DFT results

ωB97M-V//ωB97X-D3(BJ) gives the GeF + H⁻ channel of DEA to gaseous GeHF (remark: not checked against measurements) a thermochemical threshold energy at 0 K of 2.04 eV.

HSE06//r2SCAN+rVV10 gives H adsorbed on clean InP(110), coverage 10.9 nm⁻² (1.47 nm² surface cell) (remark: a rebuilt layer, which a real surface needn't reach; r2SCAN+rVV10 missed its lab check on level shifts) a shift of the vacuum level from the unmodified surface (against the potential deep in the slab) of 0.25 eV.

LAK on r2SCAN geometries predicts that an O atom (bonded to 2 In, 1 Ga and 1 Zn; 3.84 Å from the defect) at interstitial H (charge -1; as H on metal; nearest metals Zn at 1.6 Å, Zn at 1.8 Å, Ga at 2.8 Å, Ga at 3.0 Å and In at 3.1 Å) in amorphous InGaZnO4 generated with a cooling rate of 3 K/ps (remark: such values missed their lab check; a learned potential made the glass; usually not the lowest form at this charge) has a quadrupole coupling C_Q of ¹⁷O of -2.81 MHz.

DFT (r2SCAN) predicts that wurtzite AlN with La on 16.7% of the cation sites (stress-free, one quasi-random Al40La8N48 cell) has a longitudinal sound speed along c at open circuit of 8.74 km/s.